With rev-vdW-DF2, we obtain for Ta(CH₃)₃ adsorbed on the (110) facet of Al₃Ta with Al as the terminating layer a shortest bond from adsorbate Ta to surface Ta of 2.66 Å, a shortest bond from adsorbate Ta to surface Al of 2.79 Å, a shortest bond from adsorbate C to surface Al of 2.21 Å and a longest Ta-C bond length within the adsorbate of 2.37 Å.